DFT results

At the DFT (r2SCAN) level, a Zn atom (bonded to 3 O; to 4 O without the defect; 3.17 Å from the defect) at an O vacancy holding two H (charge +2; as one H on metal and a hydroxyl; the missing O was bonded to 1 In and 3 Zn; nearest metals Zn at 1.9 Å, In at 1.9 Å, Zn at 2.0 Å, Zn at 3.1 Å and Zn at 3.2 Å) in underdense amorphous InGaZnO4 of density 4.75 g/cm³ (remark: such values missed their lab check; a learned potential made the glass) shows a nuclear quadrupole coupling constant C_Q of ⁶⁷Zn of 46.5 MHz and an EFG asymmetry parameter η of 0.70.